Calculated properties

a free-standing (110) film of 12 cation layers cut from monoclinic (P21/c) HfO2, bare by LDA on r²SCAN+rVV10 geometries (remark: not checked against measurements) -> surface energy σ (mean of both faces) 1.7 J m-2, E − E(bulk monoclinic P21/c) 339.4 meV per cation, magnitude of the vacuum potential step across the slab 0.00 eV